- VTiO4 (Pnc2), neutral vanadium monovacancy, vs. pure elements, 24 atoms/cell: vdW-DF2 (remark: doubtful: it includes the strain energy of another functional's geometry) defect formation energy 7.22 eV
- 2H-WTe2, neutral W self-interstitial, Te-rich limit, 24-atom supercell: r2SCAN+rVV10 defect formation energy 3.57 eV
- V2W2S7Se (Cm), neutral W monovacancy (next to 5 S and 1 Se), vs. pure elements, 24 atoms/cell: r2SCAN+D3(BJ) defect formation energy 5.83 eV
- AgLaBaS3 (C2/m), neutral Ba-on-La antisite defect, vs. pure elements, 36 atoms/cell: DFT-HSE06 (remark: doubtful: it includes the strain energy of another functional's geometry) defect formation energy 2.70 eV
- CaLaAl2Si2 (P-3m1), neutral Ca vacancy, 24-atom cell, from the pure elements: DFT-PBEsol defect formation energy 3.04 eV
- BaH4O2Br2 (C2/c), neutral H monovacancy (site 1 of 2), vs. pure elements, 36 atoms/cell: DFT-HSE06 defect formation energy 2.80 eV
- In4N2PAs (P3m1), neutral In monovacancy (next to 4 N), vs. pure elements, 32 atoms/cell: r2SCAN+D4 defect formation energy 4.71 eV
- ZnIr2Hf (Fm-3m), neutral Hf monovacancy, vs. pure elements, 32 atoms/cell: r2SCAN+SOC defect formation energy 5.40 eV
- Ge3SSeTe (P1), neutral Te monovacancy (site 2 of 2), vs. pure elements, 36 atoms/cell: DFT-HSE06 defect formation energy 1.33 eV
- LiO (P-6m2), neutral Li monovacancy (site 1 of 2), O-rich limit, 48-atom supercell: DFT-r2SCAN defect formation energy 0.72 eV
- Sn3TaS8 (P-3m1), neutral Sn monovacancy (site 2 of 2), vs. pure elements, 36 atoms/cell: DFT-r2SCAN (remark: doubtful: it includes the strain energy of another functional's geometry) defect formation energy 6.52 eV
- ZrScP2 (R-3m), neutral Zr monovacancy, vs. pure elements, 52 atoms/cell: DFT-PBEsol defect formation energy 4.31 eV
- Al2GaBAs4 (R3m), neutral Al monovacancy (site 1 of 2), vs. pure elements, 32 atoms/cell: MACE-MPA-0 (machine-learned potential) defect formation energy 2.83 eV
- Zn4Cd2S5Se (Cm), neutral Zn monovacancy (site 4 of 4), vs. pure elements, 36 atoms/cell: DFT-HSE06 (remark: doubtful: it includes the strain energy of another functional's geometry) defect formation energy 4.68 eV
- HfNi2ZnAl4 (I4/mmm), neutral Hf vacancy, 32-atom cell, from the pure elements: DFT-HSE06 (remark: doubtful: it includes the strain energy of another functional's geometry) defect formation energy 2.64 eV
- Nb2MnBa3O9 (P-3m1), neutral O monovacancy (next to 2 Nb), vs. pure elements, 30 atoms/cell: r2SCAN+rVV10 defect formation energy 6.59 eV
- SrAuAs (P-6m2), neutral As-on-Au antisite, 24-atom cell, from the pure elements: DFT-r2SCAN defect formation energy 1.03 eV
- Pt9Mn2W (P4/mmm), neutral Mn monovacancy, vs. pure elements, 24 atoms/cell: PET-OMat-S (machine-learned potential) defect formation energy 1.90 eV
- PuB2C (R-3m), neutral B monovacancy, vs. pure elements, 24 atoms/cell: MACE-MPA-0 (machine-learned potential) defect formation energy 2.61 eV
- Pd6BiO8 (Fm-3m), neutral O vacancy, 30-atom cell, from the pure elements: DFT-HSE06 (remark: doubtful: it includes the strain energy of another functional's geometry) defect formation energy 2.96 eV
- tetragonal HgAg2I4, neutral I monovacancy, vs. pure elements, 35 atoms/cell: PET-OMat-S+D3(BJ) (machine-learned potential) defect formation energy 2.24 eV
- Au2BaO2 (I41/amd), neutral Au monovacancy, vs. pure elements, 30 atoms/cell: DFT-PBEsol defect formation energy 0.52 eV
- AgPdZr4 (P4/mmm), neutral Pd-on-Ag antisite defect, vs. pure elements, 24 atoms/cell: DFT-HSE06 (remark: doubtful: it includes the strain energy of another functional's geometry) defect formation energy -1.24 eV
- PdRhLa2Ge4 (Pm), neutral La monovacancy (next to 10 Ge, 4 Pd and 1 Rh), vs. pure elements, 32 atoms/cell: PET-OMAD-S (machine-learned potential) defect formation energy 4.03 eV
- Ag2Na4PSb (Amm2), neutral Na-on-Ag antisite defect, vs. pure elements, 32 atoms/cell: MACE-MPA-0 (machine-learned potential) defect formation energy 0.39 eV
- monoclinic CuBa2Si2O7, neutral interstitial Ar atom, vs. pure elements, 24 atoms/cell: DFT-r2SCAN (remark: doubtful: two programs disagree under PBEsol) defect formation energy 2.06 eV
- Sn3TaS7Se (P3m1), neutral Se-on-S antisite defect (site 7 of 7), vs. pure elements, 36 atoms/cell: r2SCAN+D3(BJ)-ATM defect formation energy 0.31 eV
- Ca3Ni2Ga3 (P-1), neutral Ca vacancy (14-fold site), 32-atom cell, from the pure elements: DFT (LDA) (remark: doubtful: it includes the strain energy of another functional's geometry) defect formation energy 2.70 eV
- GeSi5 (P2/c), neutral Si monovacancy (site 2 of 3), Ge-rich limit, 48-atom supercell: DFT-PBEsol defect formation energy 3.27 eV
- Ti2NbHfO8 (C222), neutral O monovacancy (next to 1 Hf and 2 Ti), vs. pure elements, 36 atoms/cell: MACE-MPA-0 (machine-learned potential) defect formation energy 6.02 eV
- CuMn2Ge (P4/mmm), neutral interstitial H atom, vs. pure elements, 32 atoms/cell: DFT-PBEsol defect formation energy -0.39 eV
- LaCoAs2 (I4/mmm), neutral Co vacancy, 32-atom cell, from the pure elements: PET-OMat-S (machine-learned potential) defect formation energy 0.61 eV